Formula & Method & Computed minimum direct energy gap [eV] & measured \\
\hline
post-perovskite Fe$_2$O$_3$ & HSE06 & 2.64 & Fe2O3 (corundum, R-3c): smallest direct gap = 2.58 eV (photoelectrochemical spectral response) \\